DFT results

DFT-PBEsol run on perovskite (CaTiO3)_8 containing 6 substitutional Pb at Ca positions, one quasi-random cell, stress-free, space group Pmm2 (remark: not checked against measurements; functionals give different forms of the perovskite cell) finished: calculated band gap = 2.01 eV
DFT-PBEsol run on aluminum-doped antipolar orthorhombic Pbca ZrO2 with 12.5% of cation sites taken by Al, 3.12% of O sites vacant for charge compensation and dopants filling consecutive adjacent cation planes normal to the polar-phase c axis, Zr28Al4O62 supercell, cell shape and volume relaxed to zero stress (remark: not checked against measurements) finished: calculated band gap (counting any defect levels) = 3.61 eV
HSE06 on r2SCAN+rVV10 geometries run on B-Lu codoped zincblende AlN with 4.17% and 4.17% of the cations replaced, respectively, stress-free, Al44B2Lu2N48 SQS supercell, one configuration (remark: this method missed its lab check) finished: calculated band gap (counting any defect levels) = 4.27 eV
HSE06 on r2SCAN+rVV10 geometries run on charge-compensated Tm-doped tetragonal ZrO2 (P42/nmc) with Tm on 6.25% of cation sites and vacancies on 1.56% of O sites, stress-free, Zr30Tm2O63 SQS supercell, one configuration (remark: not checked against measurements; 4f levels left out) finished: calculated band gap (counting any defect levels) = 5.63 eV
DFT-PBEsol run on non-polar orthorhombic (Pbcn) Hf0.5Zr0.5O2 with La on 3.12% of the cation sites and H on 1.56% of the anion sites, stress-free, one quasi-random Zr16Hf15LaO63H cell (remark: not checked against measurements) finished: calculated band gap (counting any defect levels) = 4.38 eV
HSE06 on r2SCAN+rVV10 geometries run on rock salt Al0.75Sc0.25N with As on 2.08% of the anion sites, stress-free, Al36Sc12N47As SQS supercell, one configuration (remark: this method missed its lab check) finished: calculated band gap (counting any defect levels) = 2.62 eV
HSE06 on r2SCAN+rVV10 geometries run on perovskite-structured PbTiO3, (111) film coherently strained by 0% in plane, Cm space group (remark: not checked against measurements) finished: calculated band gap = 2.91 eV
DFT-r2SCAN run on antipolar orthorhombic (Pbca) ZrO2 with Ca on 3.12% of the cation sites and W on 3.12% of the cation sites, stress-free, one quasi-random Zr30CaWO64 cell (remark: not checked against measurements) finished: calculated band gap (counting any defect levels) = 2.95 eV
HSE06 on r2SCAN+rVV10 geometries run on two-layer ZrSSe on ZrSe2 heterostructure in the AbC AcB stacking, with S-Zr-Se sequence from the bottom in the top layer, stacking order: bottom → top, anions: uppercase, in-plane lattices: strained to match (remark: not checked against measurements) finished: calculated band gap = 1.08 eV
HSE06 on r2SCAN+rVV10 geometries run on wurtzite ZnO with Cd on 25% of the cation sites, (0001) film at -2% biaxial strain, one quasi-random Zn36Cd12O48 cell, lowest unconstrained path found for polarization reversal in 48 formula units finished: calculated band gap (at the transition state) = 1.97 eV
DD-PBE0 on r2SCAN+rVV10 geometries run on SrHfO3 perovskite, 2 K_Sr + 1 V_O per 8 f.u., configuration: lowest-energy found, stress: none, space group: Pm (remark: not checked against measurements) finished: calculated band gap = 4.77 eV
HSE06 on r2SCAN+rVV10 geometries run on antipolar o-Hf0.5Zr0.5O2 (Pbca) with uncompensated V_O on 3.12% of O sites, epitaxially strained to the (111) plane of the polar phase at 0% biaxial strain, in its own lowest-energy orientation, single Hf16Zr16O62 SQS (remark: not checked against measurements) finished: calculated band gap (counting any defect levels) = 2.43 eV